Calculated properties

U3RaCs4O12 (Cm), spin-restricted | r2SCAN+rVV10 | shear modulus μ: 22 GPa | elastic modulus (E): 59 GPa